gamma-TiCu (space group P4/nmm), neutral V_Cu, 32-atom supercell / PBE (remark: doubtful: the result may have an error that comes from the set-up or the analysis) / mean outward relaxation of the nearest neighbours around the defect -0.044 Å
wurtzite AlAs (space group P63mc), (10-10) surface, 10.5 Å film / r2SCAN / surface formation energy 0.76 J/m²
CuPt-ordered InAs0.5Sb0.5 / PBE / lattice constant a 4.538 Å / unit-cell parameter c 22.24 Å / D_calc 5.355 g cm⁻³ / average distance from each atom to its closest neighbor 2.731 Å / minimum nearest-neighbour distance 2.679 Å
fluorite-type CoSi2 (space group Fm-3m) / GFN1-xTB (tight binding) / arithmetic mean of the Voigt and Reuss shear moduli 44.24 GPa / aggregate Young's modulus Y (VRH) 122.3 GPa / stiffness matrix element C11 220.4 GPa / stiffness matrix element C12 149.5 GPa / stiffness matrix element C44 51.32 GPa; vs measured: Young's modulus = 160 GPa, C11 = 225 GPa (single crystal, 298 K, ultrasonic), C12 = 138 GPa (single crystal, 298 K, ultrasonic), C44 = 84 GPa (single crystal, 298 K, ultrasonic)